Calculations on the point defect Se_O in IGZO (P2/m) (Ga and Zn ordered in rows, charge +3, spin 1/2, on the O site with 1 Ga and 3 In at a mean 2.15 Å, about C1 symmetry, nucleus: In with 6 O at 2.14 to 2.22 Å, 4.19 Å from the atom with the most spin) with PBEsol on HSE06 geometries (remark: this charge is never the stable one; the isotropic part lacks core polarization) yield a ¹¹⁵In isotropic hyperfine constant of 83.3 MHz and a b(¹¹⁵In) (A∥ = a + 2b) of 7.75 MHz.

With DD-PBE0 on HSE06 geometries, we obtain for the O_i–O_i pair in bixbyite indium(III) oxide (Ia-3) (charge +1, spin 1/2, about C1 symmetry, nucleus: In with 6 O at 2.09 to 2.23 Å, 2.2 Å from the atom with the most spin) (remark: the isotropic part lacks core polarization) a ¹¹⁵In isotropic hyperfine constant of -31.1 MHz and a b(¹¹⁵In) (A∥ = a + 2b) of -0.97 MHz.